DFT results

formula  symmetry  theory  result
CaRh2B2  I4/mmm  DFT (r2SCAN)  ħω_p (intraband, unscreened) 2.04 eV; unscreened plasma energy (minimum over polarisation directions) 1.57 eV; lowest plasmon frequency 13.97 eV; solar absorptance at zero transmittance 51 %; daylight transmittance of a 10 nm film 38 %; bandwidth of hyperbolic dispersion 0.00 eV
Pt5CdGe  P4/mmm  DFT (r2SCAN)  ħω_p (intraband, unscreened) 5.50 eV; unscreened plasma energy (minimum over polarisation directions) 5.36 eV; lowest plasmon frequency 20.71 eV; −ε_1/ε_2 at 633 nm 0.17; solar absorptance at zero transmittance 34 %; daylight transmittance of a 10 nm film 17 %
Nb3Cr2Ru  P4/mmm  DFT (r2SCAN)  ħω_p (intraband, unscreened) 5.17 eV; unscreened plasma energy (minimum over polarisation directions) 4.56 eV; lowest plasmon frequency 10.95 eV; solar absorptance at zero transmittance 39 %; daylight transmittance of a 10 nm film 11 %; bandwidth of hyperbolic dispersion 0.00 eV
Li2MgSbS4  Imma  DFT (r2SCAN)  ħω_p (intraband, unscreened) 2.43 eV; unscreened plasma energy (minimum over polarisation directions) 2.31 eV; lowest plasmon frequency 0.91 eV; photon-energy span of the clear window above the plasmon 0.57 eV; solar absorptance at zero transmittance 75 %; daylight transmittance of a 10 nm film 73 %
AgZn5Al  C2/c  DFT (r2SCAN)  ħω_p (intraband, unscreened) 6.16 eV; unscreened plasma energy (minimum over polarisation directions) 5.99 eV; lowest plasmon frequency 11.88 eV; −ε_1/ε_2 at 633 nm 0.49; solar absorptance at zero transmittance 25 %; daylight transmittance of a 10 nm film 9 %
YPt7Sb2P2  I4/mmm  DFT (r2SCAN)  ħω_p (intraband, unscreened) 3.93 eV; unscreened plasma energy (minimum over polarisation directions) 3.34 eV; lowest plasmon frequency 16.06 eV; −ε_1/ε_2 at 633 nm 0.01; solar absorptance at zero transmittance 40 %; daylight transmittance of a 10 nm film 17 %
Co2NiPd  P4/nmm  DFT (r2SCAN)  ħω_p (intraband, unscreened) 6.44 eV; unscreened plasma energy (minimum over polarisation directions) 5.53 eV; −ε_1/ε_2 at 633 nm 0.63; solar absorptance at zero transmittance 27 %; daylight transmittance of a 10 nm film 19 %; bandwidth of hyperbolic dispersion 0.00 eV
Nb2Ru5GaB2  P4/mbm  DFT (r2SCAN)  ħω_p (intraband, unscreened) 3.60 eV; unscreened plasma energy (minimum over polarisation directions) 1.97 eV; lowest plasmon frequency 14.72 eV; solar absorptance at zero transmittance 46 %; daylight transmittance of a 10 nm film 15 %; bandwidth of hyperbolic dispersion 0.05 eV